Computed values

1. Y2Co3Ni in R-3m, (01-12) surface, ending in half a plane of CoNi over Y: r2SCAN meta-GGA workfunction 3.29 eV
2. Zr3Si in P42/n, (001) surface, ending in Zr (out of ZrSi) over Si (out of ZrSi), Zr, Zr, Zr, Zr, ZrSi, ZrSi and Zr: r2SCAN meta-GGA workfunction 3.78 eV
3. (1 1 0)-oriented A15 V3Ga surface, terminated by half a plane of V, with V beneath: r2SCAN meta-GGA workfunction 3.98 eV
4. (1 2 1)-oriented Ho3Ag4Sn4 surface in No. 71, Ag-terminated, with Sn beneath: r2SCAN meta-GGA workfunction 4.21 eV
5. (10-11)-oriented Zr5CoSb3 surface in No. 193, Sb-terminated, with Zr beneath: r2SCAN meta-GGA workfunction 3.84 eV
6. Zr2Ni2InSb in I-42d, (112) surface, ending in 2 Zr over 2 Ni: r2SCAN meta-GGA workfunction 3.27 eV
7. (11-20)-oriented La6PtSn2 surface in No. 189, terminated by 2 La, with PtSn2 beneath: r2SCAN meta-GGA workfunction 2.78 eV
8. Sc2CuAl in P4/mmm, (001) surface, ending in Cu over Sc: r2SCAN meta-GGA workfunction 4.54 eV